Calculated properties

Compound  Space group  System  Functional  Remark  Surface energy [J m-2]
(001) Ni<sub>2</sub>SnSb surface  Pmmn  13.5 Å thin film  HSE  doubtful: it includes the strain energy of another functional's geometry  1.20
(11-20) Ti<sub>2</sub>CoNi<sub>2</sub>Si<sub>4</sub> surface  P3m1  3.8 Å thin film  SevenNet-0 (machine-learned potential)  -  1.46
Ni5GeAs2  Immm  (001) surface, 16.8 Å film  PET-OMat-S (machine-learned potential)  -  1.06
(101) Ga<sub>2</sub>Sn<sub>2</sub>Bi surface  I4/mmm  11.2 Å thin film  PBEsol+D3(BJ)  doubtful: it includes the strain energy of another functional's geometry  0.86
(11-20) ScO surface  R-3m  8.2 Å thin film  r²SCAN  -  1.23
(11-20) TaW<sub>3</sub>N<sub>4</sub> surface  P-6m2  7.2 Å thin film  HSE  doubtful: it includes the strain energy of another functional's geometry  2.08
W4Ni3  Cm  (010) surface, 4.0 Å film  HSE  doubtful: it includes the strain energy of another functional's geometry  2.73
(0001) hexagonal LaBr<sub>3</sub> surface  P6<sub>3</sub>/m  11.1 Å thin film  r²SCAN  -  0.33
Cu2Sn3  P63/mmc  (0001) surface, 6.3 Å film  r2SCAN+rVV10  doubtful: it includes the strain energy of another functional's geometry  0.92
(110) Heusler HfNi<sub>2</sub>Al surface  -  4.3 Å thin film  TM  doubtful: it includes the strain energy of another functional's geometry  2.19
(001) TiV surface  P4/nmm  6.4 Å thin film  TM  doubtful: the cell isn't fully relaxed  1.75
V4W3  I4/mmm  (101) surface, 9.1 Å film  optB88-vdW  doubtful: it includes the strain energy of another functional's geometry  3.49
(110) Ti<sub>4</sub>AuZn surface  P4/mmm  4.2 Å thin film  HSE  doubtful: it includes the strain energy of another functional's geometry  2.01
(100) KIO<sub>2</sub>F<sub>2</sub> surface  Pca2<sub>1</sub>  8.3 Å thin film  mBEEF  doubtful: it includes the strain energy of another functional's geometry  0.27
(110) LaYGa<sub>2</sub> surface  P4/mmm  15.3 Å thin film  r2SCAN+SOC  doubtful: it includes the strain energy of another functional's geometry  1.00
(100) Sr<sub>2</sub>ZnPAs surface  Cmc2<sub>1</sub>  8.4 Å thin film  GAM  doubtful: it includes the strain energy of another functional's geometry  0.69
(10-10) Zr<sub>3</sub>Ti<sub>3</sub>SiAs<sub>2</sub> surface  P-62m  17.9 Å thin film  GGA-PBEsol  -  2.09
SrAuZn3  I4mm  (100) surface, 4.3 Å film  HSE  doubtful: it includes the strain energy of another functional's geometry  0.78
(110) ScZrSe surface  P4/nmm  10.7 Å thin film  r²SCAN  -  1.01
RbAu2AsS4  I222  (010) surface, 11.8 Å film  HISS  doubtful: it includes the strain energy of another functional's geometry  0.08
(100) IrGe surface  Pnma  11.1 Å thin film  GGA-PBEsol  -  2.32
Zr3Ir2RhGa3  P-62m  (10-10) surface, 6.2 Å film  HSE  doubtful: it includes the strain energy of another functional's geometry  2.28
(100) TaIrZn<sub>2</sub> surface  I-4m2  10.4 Å thin film  mBEEF  doubtful: it includes the strain energy of another functional's geometry  2.03
(101) Ti<sub>4</sub>Fe surface  I4/m  11.0 Å thin film  EAM (force field)  -  1.77